Ba3PtZn2 (Pnma)
functional: r²SCAN
magnetic moment per atom: 0.00 μB per atom

Mg8Hg8Si16BiAs31 (#1)
functional: r²SCANh
magnetic moment per atom: 0.00 μB per atom

SrCa7Zn24O32 (P1)
functional: B3LYP
magnetic moment per atom: 0.00 μB per atom

Ca2Pd2Ag (#71)
functional: r²SCAN
magnetic moment per atom: 0.00 μB per atom

Cd8Zn3IrTe12 (#1)
functional: r²SCAN+rVV10
magnetic moment per atom: 0.04 μB per atom

corundum-type V2O3 (R-3c)
functional: r²SCAN+rVV10
remark: the magnetic order is undecided
magnetic moment per atom: 0.00 μB per atom

CuAl8 (#139)
functional: r²SCAN
magnetic moment per atom: 0.00 μB per atom

CsPt (P63/mmc)
functional: r²SCAN
magnetic moment per atom: 0.00 μB per atom

Y12Co5Bi (Immm)
functional: r²SCAN
remark: the magnetic order is undecided
magnetic moment per atom: 0.00 μB per atom

URh2Sn (Pnma)
functional: r²SCAN
magnetic moment per atom: 0.00 μB per atom

Sc10Se19 (#86)
functional: r²SCAN+rVV10
magnetic moment per atom: 0.00 μB per atom

MnSnSb2O8 (#65)
functional: r²SCAN
magnetic moment per atom: 0.00 μB per atom